HSE06 hybrid DFT predicts that the oxygen–oxygen complex (O(N)–O(N)) in wurtzite aluminum nitride (charge +1, spin 1/2, about Cs symmetry, nucleus: Al with 3 N at 1.88 to 1.91 Å and 1 O at 1.98 Å, 2.96 Å from the atom with the most spin, mean of 2 alike) (remark: this charge is never the stable one; the isotropic part lacks core polarization) has an isotropic ²⁷Al hyperfine coupling a of 32.1 MHz and an axial ²⁷Al hyperfine coupling b (A∥ = a + 2b) of 7.71 MHz.
HSE06 hybrid DFT predicts that La on Al's site next to Zn on Al's site in α-Al2O3 (R-3c) (charge 0, spin 1/2, about C1 symmetry, nucleus: Al with 6 O at 1.80 to 1.98 Å, 1.97 Å from the atom with the most spin) (remark: the isotropic part lacks core polarization) has an isotropic ²⁷Al hyperfine coupling a of -14.5 MHz and an axial ²⁷Al hyperfine coupling b (A∥ = a + 2b) of 0.63 MHz.